Simulation summary

Crystal & System & Functional & Remark & Initial-state O 1s binding energy relative to the average for oxygen in the defect-free film [eV] & Initial-state O 1s core-level shift (CLS) from the same atom's binding energy in the pristine structure [eV] \\
\hline
amorphous InGaZnO$_{4}$ generated with a cooling rate of 3 K/ps & O atom (bonded to 2 Ga and 2 Zn; 2.78 Å from the defect) at an O vacancy holding two H (charge +2; as one H on metal and a hydroxyl; the missing O was bonded to 1 In, 1 Ga and 2 Zn; nearest metals Ga at 1.9 Å, Zn at 2.1 Å, Zn at 2.5 Å, In at 2.6 Å and Ga at 3.5 Å) & r2SCAN & not checked against measurements; a learned potential made the glass; includes a lasting rearrangement of the glass; without the cell's charged background, about 0.2 eV higher per unit of positive charge; with the core hole its sign may differ & -0.41 & 0.34 \\